First-principles data

## elemental silicon, interstitial Tc atom (Tc_i), charge -1, spin 1, about Td symmetry, nucleus: Tc with 10 Si at 2.44 to 2.72 Å, part of the defect and with the most spin
PBEsol on HSE06 geometries results
remark: sensitive to the k-mesh
atomic spin population (Voronoi partitioning): 0.475 electrons

## 4H-carborundum, vacancy–P defect pair (V_C–P_Si), 4H polytype, charge 0, spin 1/2, on the quasi-cubic site of C and the quasi-cubic site of Si, about Cs symmetry, nucleus: Si with 4 C at 1.88 to 1.89 Å, 3.06 Å from the atom with the most spin, mean of 2 alike
PBEsol on HSE06 geometries results
atomic spin population (Voronoi partitioning): 0.019 electrons